PBEsol on HSE06 geometries gives a Pt dopant on a Zr site (Pt_Zr) in m-zirconium(IV) oxide (charge -3, spin 1/2, about C1 symmetry, nucleus: Pt with 4 O at 2.02 to 2.33 Å and 1 Zr at 2.79 Å, part of the defect and with the most spin) (remark: transition-metal guests' couplings missed their lab check; this charge is never the stable one; the orbital term is left out, and may be large) an anisotropic ¹⁹⁵Pt hyperfine coupling constant b (A∥ = a + 2b) of -206 MHz.